| Crystal | System | Functional | Remark | Result |
|---|---|---|---|---|
| gas-phase reaction Al(CH3CH(CH3)O)(N(CH3)2)2 → AlH(N(CH3)2)2 + CH3C(CH3)O | - | optB88-vdW//PBE0-D3(BJ) | the same calculation in ωB97M-V missed its lab check on main-group barriers; the saddle lies below the separated products | Eyring activation enthalpy at 298 K (single step) 134.1 kJ/mol |
| gas-phase reaction SnH3(NEtMe) → SnH4 + MeN=CHMe | - | PBE0-D3(BJ) | not checked against measurements | one-step enthalpy of the transition state relative to the reactants at 298 K 240.7 kJ/mol; entropy of activation at 298 K and 1 bar (one step) -7 J/(mol K) |
| gas-phase abstraction Ru(EtCp)(dmpd) + H → Ru(CH3C(CH2)CHC(CH2)CH2)(EtCp) + H2 | dmpd: 2,4-dimethylpentadienyl | PW6B95-D3(BJ)//ωB97X-D3(BJ) | the same calculation in ωB97M-V missed its lab check on activation energies | activation enthalpy ΔH‡ at 298 K for the doublet pathway from isolated reactants 15.8 kJ/mol |
| the gas-phase abstraction Ru(EtCp)2 + CH3 → Ru(cyclo[C(CH2CH2)CHCHCHCH])(EtCp) + CH4 | - | ωB97M-V//ωB97X-D3(BJ) | this method missed its lab check on activation energies | activation enthalpy ΔH‡ at 298 K for the doublet pathway from isolated reactants 53.8 kJ/mol |
| the gas-phase reaction HfI4 + Si(NH2)(OSiH3)3 → Hf(NH2)I3 + SiI(OSiH3)3 | second reactant: a molecular model of an amino group on oxide; surface modeled: silicon oxynitride | r²SCAN-D4//ωB97X-D3(BJ) | not checked against measurements; the saddle lies below the separated products; another of the model's groups binds in the highest saddle, which may lie too low | activation enthalpy at 298 K relative to the separated reactants on the singlet surface 34.5 kJ/mol |
| gas-phase reaction Ga(iPr)3 + HF → Ga(iPr)2F + C3H8 | - | r²SCAN-D4//PBE0-D3(BJ) | not checked against measurements; the barrier from the reactants' complex may be much higher | enthalpy of activation, ΔH‡, at T = 298 K for a single step, with separated reactants as the zero of enthalpy -10.0 kJ/mol |
| gas-phase reaction Te(NEt2)2 + NH3 → Te(NH2)(NEt2) + HNEt2 | - | CCSD(T)//PBE0-D3(BJ) | not checked against measurements; the barrier from the reactants' complex may be much higher | enthalpy of activation, ΔH‡, at T = 298 K for a single step, with separated reactants as the zero of enthalpy 75.9 kJ/mol |
| gas-phase reaction Ru(dmbd)(CO)2 + SiH3NHSiH3 → RuH(N(SiH3)2)(dmbd)(CO)2 | second reactant: a molecular model of an imide bridge; surface modeled: silicon nitride; dmbd: 2,3-dimethylbutadiene | PBE0-D3(BJ)//ωB97X-D3(BJ) | not checked against measurements | activation enthalpy at 298 K relative to the separated reactants on the singlet surface 54.8 kJ/mol |